Computed values

| Crystal | Symmetry | System | Functional | Remark | Magnetic moment [Bohr magnetons per atom] |
|---|---|---|---|---|---|
| VCl3 | R-3 | - | rev-vdW-DF2 | - | 0.50 |
| trigonal CoNi₃Cu₂ | P3m1 | (11-20) surface plane, slab thickness = 7.4 Å | HISS | - | 0.80 |
| Fe3CoNi3 | R3m | (11-20) surface, 6.2 Å film | DFT-PBEsol | - | 1.73 |
| FePd3Cu | Cmcm | - | r2SCAN+rVV10 | - | 0.83 |
| orthorhombic Ir₂Co₄Pt | Imm2 | (100) surface plane, slab thickness = 3.9 Å | DFT (LDA) | - | 1.03 |
| hexagonal CoO | P6₃mc | (11-20) surface plane, slab thickness = 8.6 Å | HSEsol | not the ground state | 1.17 |
| Mg4Sc4CoNi | Cmmm | - | DFT-r2SCAN | - | 0.15 |
| tetragonal Sc₄AgCu | P4/mmm | (110) surface plane, slab thickness = 6.9 Å | DFT-r2SCAN | doubtful | 0.21 |
| gamma-MnSe | - | (10-10) surface plane, slab thickness = 10.8 Å | SCAN+rVV10 | not the ground state | 2.50 |
| tetragonal YbFe₄Ge₂ | P4₂/mnm | - | HSE03 | - | 1.54 |
| paramontroseite VO2 | Pnma | (100) surface, 18.5 Å film | DFT-r2SCAN | - | 0.33 |
| NdBi2O4I | P4/mmm | - | DFT-r2SCAN | - | 0.38 |
| σ-Ni2P2O7 | P21/c | (010) surface, 4.9 Å film | r2SCAN+rVV10 | not the ground state | 0.36 |
| Cr2Hf2C3 | C2/m | (001) surface, 4.8 Å film | HSE03 | - | 0.76 |
| Ru₄Co | - | (0001)-cut slab, ~11 Å thick ({111} of the parent cubic lattice), outermost Ru replaced by Fe | DFT-r2SCAN | doubtful | 1.89 |
| VRu3Si2 | P4/mmm | (110) surface, 8.2 Å film | DFT-PBEsol | - | 0.00 |